Calculated properties

With PBE0-D3(BJ)/SMD//B3LYP-D4 with no outer waters, we obtain for the complexation equilibrium [Ru(H₂PO₄)(H₂O)₅]²⁺ + H₂PO₄⁻ ⇌ [Ru(H₂PO₄)₂(H₂O)₄]⁺ + H₂O in water (ligand, in any protonation state: phosphate) (remark: the same calculation in ωB97M-V/SMD missed its lab check; the method's mean absolute error on like measurements is 8.8 log units) a log10 of the complex formation constant at 25 °C of 11.9.
Calculations on the gas-phase dissociation AlCl3(CO) → AlCl3 + CO with B2GP-PLYP-D3(BJ)//ωB97X-D3(BJ) (remark: not checked against measurements) yield a BDE(0 K) of 0.51 eV.
Calculations on the etch reaction HfF4(s) + 3 HBr(g) → HfFBr3(g) + 3 HF(g) of HfF₄(s) (C2/c) with ωB97M-V//r²SCAN+rVV10 (remark: only r2SCAN+rVV10 has a lab check's verdict) yield a total reaction energy per atom removed of 3.34 eV.
With B2GP-PLYP-D3(BJ)//ωB97X-D3(BJ), we obtain for the gas-phase dissociative electron attachment e⁻ + AlMe(nBu) → Al(nBu) + CH3⁻ (remark: not checked against measurements) a thermochemical reaction threshold ΔE(0 K) of 1.94 eV.
With ωB97X-D3(BJ), we obtain for gaseous CoH(CO)4⁺ (doublet, cation of: tetracarbonylhydridocobalt) a largest carbon–cobalt–hydrogen bond angle of 174 °.
Calculations on GaN (wurtzite), Y content 33.3% of cation sites ((0001) layer biaxially strained by -2%, one Ga₃₂Y₁₆N₄₈ quasirandom cell, no configurational averaging) with HSE06 on r²SCAN+rVV10 geometries (remark: this method missed its lab check) yield a theoretical band gap (counting any defect levels) of 3.13 eV.
With DFT-HSE06, we obtain for gallium on the aluminum site near the interface of a-Al₂O₃ on a-InGaZnO₄ (layer: amorphous Al₂O₃, distance from interface 1: 0.5 Å, bonded atoms: 4 O) (remark: one site in one model) a M_tot (spin) for charge state 0 of 0.00 μ_B, a Ga–O bond length, the shortest bond of the Ga atom, in charge state 0 of 1.773 Å and an IAO charge on the gallium atom (q = 0) of 1.16 e.
Calculations on the reaction O-H* + Si(nPr)(OMe)3 → O-Si(nPr)(OMe)2* + MeOH (Si(nPr)(OMe)3 = trimethoxy(propyl)silane) on a-Ta₂O₅ with a surface OH coverage of 4.7 per nm² (1.27 nm² supercell, gas pressure 10 Pa) with transition-state theory on HSE06-D3(BJ)//r²SCAN+rVV10 (remark: not checked against measurements; one patch of a glass that a learned potential made; other bonds change too; the slab has a lower form) yield an Arrhenius activation energy for desorption of the gaseous product at 250 °C of 0.68 eV and a log10(k_des/s⁻¹) of the gaseous product at 250 °C of 9.6.
Calculations on the gas-phase ion-pair formation e⁻ + W(NtBu)(NMe2) → W(NtBu)⁺ + NMe2⁻ + e⁻ with r²SCAN-D4//ωB97X-D3(BJ) (remark: not checked against measurements; a ground state's spin is unsure) yield a thermochemical reaction threshold ΔE(0 K) of 9.48 eV.
Calculations on amorphous In-Ti oxide (In:Ti = 5:1) with DFT-r2SCAN (remark: a learned potential made the glass; not checked against measurements) yield an average Bader charge on In atoms of 1.95 e, an average Bader charge on Ti atoms of 2.29 e and an average Bader charge on O atoms of -1.27 e.
Calculations on the (101̄0)-plane 180° domain wall of wz-CuI (zigzag IDB*, -3% biaxial strain in the c-plane) with DFT-r2SCAN (remark: not checked against measurements; a lower form on the path isn't counted) yield a domain-wall migration barrier per unit area of 141.5 mJ/m².
With rev-vdW-DF2, we obtain for MoOCl4 adsorbed on Si-terminated Mo5Si3(110) (remark: this method missed its lab check on binding energies) an adsorption free energy in the harmonic approximation at 200 °C and 10 Pa of -2.00 eV, an adsorption free energy in the harmonic approximation at 300 °C and 10 Pa of -1.70 eV and an adsorption free energy in the harmonic approximation at 400 °C and 10 Pa of -1.41 eV.
Calculations on the gas-phase reaction InCl2(O2CH) → InHCl2 + CO2 with PBE0-D3(BJ) (remark: not checked against measurements) yield a Δ‡H at 298 K (one step) of 147.7 kJ mol⁻¹ and an entropy change from reactants to transition state at 298 K and 1 bar, one step of 7 J/(mol K).
With scalar-relativistic r²SCAN, we obtain for an isolated pair of neutral Li and Fe atoms (lowest electronic state found) a HOMO eigenvalue at an interatomic distance of 1.3 Å of -4.60 eV, a HOMO eigenvalue at an interatomic distance of 1.4 Å of -4.50 eV, a HOMO eigenvalue at an interatomic distance of 1.5 Å of -4.43 eV, a HOMO eigenvalue at an interatomic distance of 1.6 Å of -4.40 eV, a HOMO eigenvalue at an interatomic distance of 1.8 Å of -3.75 eV and a HOMO eigenvalue at an interatomic distance of 2 Å of -3.28 eV.
Calculations on wurtzite-type AlN with zinc substituted on 12.5% and hafnium on 12.5% of the cation sites (zero pressure, one Al₃₆Zn₆Hf₆N₄₈ SQS) with r²SCAN+rVV10 (remark: this method missed its lab check) yield a kt^2 of 13.3 %.
Calculations on MoOCl₄* → MoCl₄* + O* on Si-terminated tetragonal MoSi₂(112) with 12.1 O/nm² preadsorbed (slab area 1.24 × 10⁻¹⁴ cm² per cell) with rev-vdW-DF2 (remark: the layer has a lower arrangement that the search missed; the barrier may be too high, as the path starts above the reactants' lowest state; the surface itself rearranges; may include a further rebuilding of the surface) yield a Mo-O bond length in the transition state (breaking bond) of 4.58 Å, a modulus of the imaginary harmonic frequency of the transition structure on a rigid slab of 188 cm-1, a q_Bader(ads) at the TS of -1.33 e and a ΔZPE‡ (forward) of -0.03 eV.
With DFT (LDA), we obtain for a single layer of NbOI₂-type NbOBr₂ (biaxially strained by -4%, initialized in a polar state and then relaxed) (remark: not checked against measurements; it has no polar well) an energy of the valence band top measured from the vacuum level above of -5.810 eV and a CBM energy referenced to the top-surface vacuum level of -5.183 eV.
Calculations on the rearrangement of adsorbed Ta(NH₃)F to adsorbed Ta(NH₂)(HF) on the N-terminated (101̄1) surface of ε-TaN with rev-vdW-DF2 yield a N-H bond length in the transition state (breaking bond) of 2.60 Å, a F-H bond length in the transition state (forming bond) of 0.95 Å, a modulus of the imaginary harmonic frequency of the transition structure on a rigid slab of 341 cm-1, a q_Bader(ads) at the TS of 0.81 e and a ΔZPE‡ (forward) of -0.14 eV.
With optB88-vdW//r²SCAN+rVV10, we obtain for the reaction [C5H9O2]* + Ru(EtCp)2 → EtCp* + [C5H9O2]Ru(EtCp) (Ru(EtCp)2 = bis(ethylcyclopentadienyl)ruthenium) at a full inhibitor layer of pivalic acid (bound by tBuCOOH + OH* → C5H9O2* + H2O; 2.8 per nm²), less one molecule per cell, on a-SiO₂ with a surface OH coverage of 4.1 per nm² (1.45 nm² of surface per supercell) (remark: not checked against measurements; from a constrained structure, not a true saddle; one patch of a glass that a learned potential made; the slab has a lower form) an ETS − E(separated reactants) of 3.73 eV and an activation barrier relative to the adsorbed state of 5.02 eV.
With RPBE//rev-vdW-DF2, we obtain for the reaction Si2H6* → SiH3SiH2* + H* on Si-terminated CoSi2(111) precovered with 3.6 CO per nm² (slab area 1.12 × 10⁻¹⁴ cm² per cell) (remark: not checked against measurements) a ΔE_rxn (species adsorbed separately) of -0.22 eV.
Calculations on the isolated neutral Cd–Cs diatomic system (lowest electronic state found, unrestricted calculation) with scalar-relativistic r²SCAN yield a ⟨S^2⟩ at 0.8 Å separation of 3.77, a ⟨S^2⟩ at 0.9 Å separation of 0.76, a ⟨S^2⟩ at 1 Å separation of 0.77, a ⟨S^2⟩ at 1.1 Å separation of 0.77, a ⟨S^2⟩ at 1.2 Å separation of 0.76 and a ⟨S^2⟩ at 1.3 Å separation of 0.76.
Calculations on an interstitial O2 molecule in amorphous In-Ga-Zn oxide (In:Ga:Zn = 1:3:2) (charge -1, as a superoxide ion, with O bonded to In at 2.21 Å, Zn at 2.45 Å, and O bonded to Zn at 2.19 Å) with DFT-r2SCAN (remark: a learned potential made the glass) yield a d(O–O) of 1.322 Å, a wavenumber of the highest harmonic normal mode of the defect in a frozen host of 1181 cm-1 and a Bader charge averaged over those O atoms of -0.40 e.
Calculations on the gas-phase reaction Fe(acac)2 → Fe(acac) + acac (acac: acetylacetonato) with ωB97M(2)//PBE0-D3(BJ) (remark: not checked against measurements; a ground state's spin is unsure) yield a BDE at 298 K of 476.2 kJ mol⁻¹.
With optB88-vdW//rev-vdW-DF2, we obtain for the reaction Ru(dmpd)2(g) + 39 O3(g) → Ru(s) + 14 CO2(g) + 39 O2(g) + 11 H2O(g) (dmpd: 2,4-dimethylpentadienyl) (remark: this method missed its lab check, putting depositions too far uphill) a ΔE_rxn (electronic) of -133.95 eV, a reaction free energy at 200 °C with each gas at 1 bar of -150.04 eV, a reaction free energy at 300 °C with each gas at 1 bar of -153.53 eV and a reaction free energy at 400 °C with each gas at 1 bar of -156.93 eV.